Calculated properties

trigonal Hg1 Mg1 Se2 (P3m1, No. 156) | DFT (PBEsol) | lowest optical phonon at the zone centre (negative if imaginary) 32.30 cm⁻¹
zincblende boron nitride, -1% biaxial strain in the (001) plane | CHGNet 0.3.0 (machine-learned potential) | lowest optical phonon at the zone centre (negative if imaginary) 795.9 cm⁻¹